At the DFT (r2SCAN) level, the (100) surface of Nb3MoO8 [Cm] (outermost layer O, subsurface Nb and, on the other side, outermost layer O, subsurface NbO) shows a mean surface excess energy per unit area of 0.96 J m⁻² and a mean direction-averaged surface stress (tensile positive) of 0.4 N/m.